Simulation summary

[PBEsol] rhombohedral CdMgS₂ in R-3m, -0.75% biaxial strain in the (0001) plane: electron effective mass = 0.28 mₑ
[PBEsol] PtNiSi2 in Pmn21, at 6 GPa: longest Si–neighbour distance in the first coordination sphere = 2.696 angstrom, (V − V0)/V0 = -3.018 %
[HSE06@PBE] orthorhombic AlBAs₂ in Pmm2: calculated energy band gap = 0.89 eV
[HSEsol] orthorhombic ZrPb₂GeO₆ in Amm2, Amm2 order with 50% unlike pairs: calculated energy band gap = 3.17 eV
[SCAN] rock-salt hafnium nitride, +1.5% biaxial strain in the (001) plane: DOS within ~0.2 eV of EF = 0.295 states/eV per atom, average band velocity magnitude at EF = 11.06 10⁵ m/s, energy relative to the unstrained structure = 11.66 meV/atom, average in-plane normal stress (+ tensile, − compressive) = 9.984 GPa
[LDA] monoclinic SnTiSe₄ in P2/m, at 4 GPa: DOS within ~0.2 eV of EF = 0.295 states/eV per atom
[MACE-MPA-0 (machine-learned potential)] trigonal Mo₃NbC₂N₂ in P3m1: c44 = 126.7 GPa, ν_VRH = 0.324, polycrystalline longitudinal sound velocity = 8.231 km s⁻¹, transverse elastic wave velocity in the polycrystal = 4.200 km s⁻¹, elastic Debye temperature θD = 639.8 K
[rev-vdW-DF2] trigonal VTi₂S₂Se₄ in P3m1: DOS within ~0.2 eV of EF = 0.368 states/eV per atom, spin polarization ratio near the Fermi energy = 19.87 %, highest spin moment of any atom = 1.015 Bohr magnetons